First-principles data

formula  case  theory  remark  result
hydroxylated anatase TiO2(001) bearing 4.7 terminal OH groups per nm²  etch step *Ti + *OH + HBr(g) → *Ti-Br + H2O(g) (HBr turning OH into H2O), 1.28 nm² cell  RPBE//r2SCAN+rVV10  not checked against measurements; a barrierless path may exist; a better way to the gas may need less; a higher saddle may lie on the way; the saddle covers only a later part of the step  overall activation barrier including product desorption (maximum energy increase from any state to a subsequent one) 1.65 eV
outward H diffusion at Ir(111)  the most weakly bound atom of an adsorbed layer of 15.5 H atoms/nm² (9 per cell), with the others left on the surface, from its most stable site up to 2.15 Å deep to that on the surface  BEEF-vdW on rescaled rev-vdW-DF2 geometries  not checked against measurements; a lower route may have been missed  overall electronic energy barrier (w/o ZPVE) 0.00 eV
Si(100)-(2×1), with one H on each dimer atom  etch step (*Si)SiCl3 + HCl(g) → *SiH + SiCl4(g) (HCl breaking the last Si-Si back bond; once the site has reacted with 2 HCl), 1.18 nm² cell  HSE06-D3(BJ)//r2SCAN+rVV10  r2SCAN+rVV10 missed its lab check on barriers; a lower path may exist; includes a rearrangement after desorption; other bonds change too  overall activation barrier including product desorption (maximum energy increase from any state to a subsequent one) 2.32 eV
hydroxylated m-HfO2(-111) (2.3 terminal OH nm⁻², 2.3 bridging OH nm⁻²)  reaction O-H* + Hf(NMe2)4 → O-Hf(NMe2)3* + HNMe2 (first ligand exchange), 1.31 nm² cell  rev-vdW-DF2//r2SCAN+rVV10  r2SCAN+rVV10 missed its lab check on barriers; includes a rearrangement after desorption  effective energy barrier including the desorption step (largest climb from any state to any later state) 0.03 eV
outward diffusion of N at the stepped Mo(321) surface  1.8 N atoms/nm², from its most stable site up to 2.15 Å deep to that on the surface  RPBE on rescaled rev-vdW-DF2 geometries  -  overall electronic energy barrier (w/o ZPVE) 0.79 eV
fivefold-coordinated site on the α-AlF3 (01-12) surface  ligand transfer F* + BCl3 → Cl* + BFCl2, which hands Cl to a top Al atom (originally bonded to 5 F), 1.92 nm² cell  r2SCAN+rVV10  this method missed its lab check on barriers; a lower path may exist; the ligand ends on another atom; the saddle may be that of another motion  overall activation barrier including product desorption (maximum energy increase from any state to a subsequent one) 0.82 eV
inward migration of atomic boron at the (111) surface of rhodium  1.8 B atoms/nm², from its most stable site up to 2.15 Å deep to that 2.15 to 4.3 Å deep  rev-vdW-DF2  not checked against measurements  overall electronic energy barrier (w/o ZPVE) 2.95 eV; change in the energy barrier on including zero-point energy 0 eV; frequency prefactor evaluated at 300 °C 7e+12 s⁻¹
fluorinated β-Ga2O3(010), with 11.6 F per nm²  ligand transfer F* + SiHCl(CH3)2 → Cl* + SiHF(CH3)2, which hands Cl to a top Ga atom (originally bonded to 3 F and 2 O), 1.37 nm² cell  rev-vdW-DF2//r2SCAN+rVV10  r2SCAN+rVV10 missed its lab check on barriers; includes a rearrangement after desorption; the surface is metastable, as it has a lower form  overall activation barrier including product desorption (maximum energy increase from any state to a subsequent one) 0.61 eV
B in-diffusion at Ni/Si-terminated NiSi(111)  axes b < a < c, 1.3 B atoms/nm², from its most stable site on the surface to that up to 2.15 Å deep  rev-vdW-DF2  not checked against measurements  overall electronic energy barrier (w/o ZPVE) 0.94 eV; change in the energy barrier on including zero-point energy -0.01 eV; frequency prefactor evaluated at 300 °C 5.6e+12 s⁻¹
F in-diffusion at Al/Ni-terminated NiAl(110)  1.4 F atoms/nm², from its most stable site up to 2.15 Å deep to that 2.15 to 4.3 Å deep  BEEF-vdW on rescaled rev-vdW-DF2 geometries  not checked against measurements  overall electronic energy barrier (w/o ZPVE) 0.47 eV
N ingress at the Al-terminated (100) face of RuAl  1.4 N atoms/nm², from its most stable site up to 2.15 Å deep to that 2.15 to 4.3 Å deep  RPBE on rescaled rev-vdW-DF2 geometries  not checked against measurements  overall electronic energy barrier (w/o ZPVE) 1.68 eV
MgF2(110) slab  ligand transfer F* + Hhfac → hfac* + HF, which hands hfac to a top Mg atom (originally bonded to 5 F), 1.58 nm² cell  ωB97M-V//r2SCAN+rVV10  r2SCAN+rVV10 missed its lab check on barriers; a lower path may exist; the product has a lower form; the products lie above the transition state; the saddle covers only part of the step  overall activation barrier including product desorption (maximum energy increase from any state to a subsequent one) 1.68 eV